Within transition-state theory on optB88-vdW//r²SCAN+rVV10, the reaction O-H* + MoO2Cl2 → O-MoO2Cl* + HCl at a full inhibitor layer of 1,2,4-triazole (bound by triazole + OH* → C2H2N3* + H2O; 2.7 per nm²) on amorphous Al2O3 with 7.2×10¹⁴ OH/cm² (surface cell area 1.11 nm², p = 10 Pa) (remark: not checked against measurements; from a constrained structure, not a true saddle; one patch of a glass that a learned potential made; the slab has a lower form; with estimated vibrations) is found to have a log10(net TOF / s⁻¹) at 250 °C, without competing reactions of 2.5, a log10(net TOF / s⁻¹) at 400 °C, without competing reactions of 1.9 and a log10(net TOF / s⁻¹) at 550 °C, without competing reactions of 1.5.
Within ωB97X-D3(BJ), the gas-phase reaction WCl5 + SiH3OSiOSiH3 → W(SiCl(OSiH3)2)Cl4 (second reactant: a molecular model of a twofold Si, which is a silylene; surface modeled: silica) (remark: the new group bends back onto the metal, which a surface may not allow; the bond is only partly broken in the product) is found to have a Hirshfeld partial charge on W in the reaction product of 0.36 e and a Hirshfeld partial charge on Si at the reaction center of the product of 0.42 e.
Within HSE06-D3//r²SCAN+rVV10, EtSH adsorbed on β-Si3N4(0001) with 6.0 OH and 6.0 NH per nm² (adsorbed as the whole molecule, 0.67 per square nanometre) (remark: not checked against measurements; the surface is metastable, as it has a lower form) is found to have an adsorption energy, negative when adsorption is favourable of -0.55 eV.
Within HSE06 on r²SCAN+rVV10 geometries, wurtzite GaN with La on 8.33% of the cation sites ((0001) film at +3% biaxial strain, one quasi-random Ga44La4N48 cell) (remark: this method missed its lab check) is found to have a computed bandgap (counting any defect levels) of 2.63 eV.
breakdown of Ti(NH)Br already adsorbed on N/Ti-terminated TiN(100) into TiBr* and NH* was studied in rev-vdW-DF2 (remark: this method missed its lab check; the saddle has no imaginary mode on a rigid slab), where its activation energy from the adsorbed reactant equals 2.64 eV.
gaseous TeHBr was studied in PBE0-D3(BJ), where its interatomic distance between the central tellurium atom and the hydrogen atom of the ligand equals 1.661 Å, its interatomic distance between the central tellurium atom and the bromine atom of the ligand equals 2.485 Å, its intrinsic atomic orbital charge on the central Te equals 0.24 e and its Bader charge of the central Te atom equals 0.56 e.
an isolated neutral Sc–Lu atom pair (lowest-energy state found, classical scattering from the repulsive branch, as a function of c.m. collision energy) was studied in scalar-relativistic LDA (remark: not checked against measurements), where its MTCS at 100 eV equals 4.05 Å², its MTCS at 300 eV equals 2.55 Å², its MTCS at 1000 eV equals 1.42 Å² and its MTCS at 3000 eV equals 0.752 Å².
Within harmonic transition-state theory on r²SCAN+rVV10//rev-vdW-DF2, the reaction TiCl4* + SiCl3* → TiCl3* + SiCl4* on Si-terminated C49-TiSi2(021) (axes a < c < b) (remark: the same calculation in rev-vdW-DF2 missed its lab check on barriers; the surface itself rearranges; the path may rise further; only an estimate, as no saddle converged; further bonds break past the saddle) is found to have a log10 of the site-normalized backward rate constant in s⁻¹ at unit coverages, 300 °C of 11.1.